First-principles data

polar orthorhombic (Pca21) ZrO2 with Ge on 6.25% of the cation sites, with the dopants filling adjacent cation planes in turn, normal to the polar phase's b axis, stress-free, Zr30Ge2O64 cell | r²SCAN+rVV10 | average Bader charge of Ge 2.50 e | average Bader charge of Zr 2.69 e | average Bader charge of O -1.34 e
Ge-doped antipolar orthorhombic Pbca Hf0.5Zr0.5O2 with 6.25% of the cation sites occupied by Ge, in-plane cell vectors of the polar phase's (001) plane scaled by +1% biaxial strain, own orientation of lowest energy, one special quasi-random Hf15Zr15Ge2O64 cell | r²SCAN+rVV10 | average Bader charge of Ge 2.47 e | average Bader charge of Hf 2.73 e | average Bader charge of Zr 2.69 e | average Bader charge of O -1.35 e
Ge-doped antipolar orthorhombic Pbca Hf0.5Zr0.5O2 with 3.12% of the cation sites occupied by Ge, zero external stress, random alloy modelled by one Zr16Hf15GeO64 SQS | r²SCAN+rVV10 | average Bader charge of Ge 2.48 e | average Bader charge of Hf 2.73 e | average Bader charge of Zr 2.69 e | average Bader charge of O -1.35 e